DFT results

Formula  Case  Functional  Remark  ¹⁷O C_Q [MHz]
a-InGaZnO4 (cooling rate 270 K/ps)  O atom (bonded to 1 Ga and 2 Zn at 1.82 to 1.97 Å), pristine structure from quench run 2  HSE06 on r2SCAN geometries  such values missed their lab check; a learned potential made the glass  4.64